Q: What does r2SCAN+rVV10 give for the (10-2) surface of LaSb3S6 (space group P21/m)?
A: The E$_{surf}$ is 0.30 J m-2.

Task: estimate the r2SCAN result for Ba$_4$Zn$_5$As$_4$O$_3$(310) (space group Pmna, orthorhombic).
Answer: E$_{surf}$ 0.68 J m-2

Q: What does r2SCAN+rVV10 give for OsW$_{17}$S$_{36}$(100) (space group Amm2, orthorhombic)?
A: The E$_{surf}$ is 0.20 J m-2.

Q: What does r2SCAN give for Ag$_{47}$SbS$_{24}$(102) (space group Amm2, orthorhombic)?
A: The E$_{surf}$ is 0.35 J m-2.

Q: What does r2SCAN+U give for CoTiTaO$_6$(110) (space group P4$_2$nm, tetragonal) (no spin)?
A: The E$_{surf}$ is 1.10 J m-2.

Q: What does r2SCAN give for the (0001) surface of K2Nb3S6 (space group P63/mcm)?
A: The E$_{surf}$ is 0.39 J m-2.

Task: estimate the r2SCAN result for LaNiGe$_3$(100) (space group I4mm, tetragonal) (no spin).
Answer: E$_{surf}$ 0.92 J m-2

Q: What does r2SCAN give for TiW$_3$(111) (space group Fm-3m, cubic)?
A: The E$_{surf}$ is 3.34 J m-2.